Calculated properties

PBEsol run on wurtzite GaN finished: mean electronic relative permittivity = 5.839, long-wavelength refractive index (mean over directions) = 2.416; vs experimental value: electronic permittivity 5.35, refractive index 2.4 (hexagonal)
LDA run on WMoSe₂S₂ (space group #187), SL with (m, n) = (2, 2) (remark: doubtful) finished: mean electronic relative permittivity = 13.52, long-wavelength refractive index (mean over directions) = 3.677